Ta2MgLi2O7 [Cm, no. 8]
functional: r2SCAN meta-GGA
formation energy: -2.90 eV/atom

Gd2KN2 [I4/mmm, no. 139]
functional: r2SCAN meta-GGA
formation energy: -1.12 eV/atom